First-principles data

Within r²SCAN, trigonal BaYPt2Ga2 (space group P-3m1) is found to have an absorption of a small sphere in water (400 to 700 nm) of 29 μm²/μm³ and an absorption of a small sphere in water (700 to 1350 nm) of 4.7 μm²/μm³.
YAuBi2 (space group P4/nmm) was studied in r²SCAN+rVV10, where its absorption of a small sphere in water (400 to 700 nm) equals 13 μm²/μm³ and its absorption of a small sphere in water (700 to 1350 nm) equals 3.6 μm²/μm³.
Within r²SCAN, cubic Ca12Ag6In (space group Im-3) is found to have an absorption of a small sphere in water (400 to 700 nm) of 43 μm²/μm³ and an absorption of a small sphere in water (700 to 1350 nm) of 6.7 μm²/μm³.
Within r²SCAN, tetragonal La2Ni4SbAs3 (space group P-4m2) is found to have an absorption of a small sphere in water (400 to 700 nm) of 17 μm²/μm³ and an absorption of a small sphere in water (700 to 1350 nm) of 7.7 μm²/μm³.
Within r²SCAN, tetragonal TaVAl2 (space group I4/mmm) is found to have an absorption of a small sphere in water (400 to 700 nm) of 16 μm²/μm³ and an absorption of a small sphere in water (700 to 1350 nm) of 4.9 μm²/μm³.
YNi3CuAl (space group P2/m) was studied in r²SCAN, where its absorption of a small sphere in water (400 to 700 nm) equals 21 μm²/μm³ and its absorption of a small sphere in water (700 to 1350 nm) equals 4.9 μm²/μm³.
Within r²SCAN, orthorhombic Sc2Ru2Al (space group Immm) is found to have an absorption of a small sphere in water (400 to 700 nm) of 14 μm²/μm³ and an absorption of a small sphere in water (700 to 1350 nm) of 4.6 μm²/μm³.
cubic Ca6In2O (space group Fm-3m) was studied in r²SCAN, where its absorption of a small sphere in water (400 to 700 nm) equals 27 μm²/μm³ and its absorption of a small sphere in water (700 to 1350 nm) equals 4.8 μm²/μm³.
Within r²SCAN, orthorhombic Pd4SbTe (space group Cmc2_1) is found to have an absorption of a small sphere in water (400 to 700 nm) of 23 μm²/μm³ and an absorption of a small sphere in water (700 to 1350 nm) of 5.0 μm²/μm³.
Within r²SCAN, Ti6Fe5 (space group Immm) is found to have an absorption of a small sphere in water (400 to 700 nm) of 7.6 μm²/μm³ and an absorption of a small sphere in water (700 to 1350 nm) of 3.0 μm²/μm³.
Within r²SCAN, orthorhombic VIr (space group Cmcm) is found to have an absorption of a small sphere in water (400 to 700 nm) of 6.2 μm²/μm³ and an absorption of a small sphere in water (700 to 1350 nm) of 2.0 μm²/μm³.
Within r²SCAN, EuZn (space group Pm-3m) is found to have an absorption of a small sphere in water (400 to 700 nm) of 22 μm²/μm³ and an absorption of a small sphere in water (700 to 1350 nm) of 6.6 μm²/μm³.